costibite cobalt sulfoantimonide, (100) surface, 3.6 Å film by DFT (PBEsol) => E_surf 0.90 J/m²